Calculated properties

crystal; case; theory; remark; isotropic part of the ¹¹⁵In hyperfine interaction [MHz]; b(¹¹⁵In) (A∥ = a + 2b) [MHz]
bixbyite indium oxide; substitutional Ir on the In site, charge +1, spin 1/2, on the In site with 6 O at a mean 2.18 Å, about Ci symmetry, nucleus: In with 6 O at 2.13 to 2.26 Å, 3.35 Å from the atom with the most spin, mean of 2 alike; DD-PBE0 on HSE06 geometries; the isotropic part lacks core polarization; -19.8; 0.32